Simulation summary

Formula, System, Theory, Remark, Result
interstitial H near the interface of pseudomorphic Al0.25Ga0.75N on GaN(0001), "2.5 Å into the Al0.25Ga0.75N from interface 1, the Ga face, (0001), of GaN against Al0.25Ga0.75N, bonded to 1 N at charge +1, bonded to 3 Ga at charge -1", HISS, one site in one model; a metastable level in HSE06; the same calculation in HSE06 missed its lab check, thermodynamic charge-state transition energy (0/-1) from the valence band top of GaN 2.33 eV
a Ga vacancy near the interface of Al2O3 on GaN(0001), "4.2 Å into the GaN from interface 2, the N face, (000-1), of GaN against Al2O3, at a site bonded to 4 N", DFT-r2SCAN, one site in one model; one charge is only metastable; the defect moves or rebonds away from this site; includes a wider rearrangement of the stack; not converged with the cell's size; an unsure charge correction; the same calculation in HSE06 missed its lab check, thermodynamic charge-state transition energy (+4/+3) from the valence band top of GaN -0.32 eV
interstitial H near Si3N4 on polar GaN faces, "0.9 Å into the amorphous Si3N4 from interface 2, the N face, (000-1), of GaN against Si3N4, bonded to 1 N at charge +1, bonded to 1 Si at charge -1", TASK, one site in one model; one charge is only metastable; the same calculation in HSE06 missed its lab check, thermodynamic charge-state transition energy (+1/0) from the valence band top of GaN 4.59 eV
interstitial H near SiO2 on polar GaN faces, "0.1 Å into the amorphous SiO2 from interface 2, the N face, (000-1), of GaN against SiO2, bonded to 1 N at charge +1, bonded to 1 Si at charge -1", DFT-HSE06, "one site in one model; one charge is only metastable; the H stays a proton, with its electrons on the stack's own atoms; this method missed its lab check", thermodynamic charge-state transition energy (+1/0) from the valence band top of GaN 4.04 eV; energy from the +1/0 defect transition level up to the GaN CBM -0.83 eV; Fermi level above the amorphous SiO2 VBM at which charge states +1 and 0 have equal formation energy 5.09 eV; trap level (+1/0) below EC of a-SiO2 2.38 eV
Ga dangling bond (backed by three N) with Si in place of the Ga near the interface of Al2SiO5 on GaN(0001), "0.8 Å into the GaN from interface 1, the Ga face, (0001), of GaN against Al2SiO5", DFT-HSE06, one site in one model; this method missed its lab check, thermodynamic charge-state transition energy (+2/+1) from the valence band top of GaN 1.87 eV; thermodynamic charge-state transition energy (+1/0) from the valence band top of GaN 2.66 eV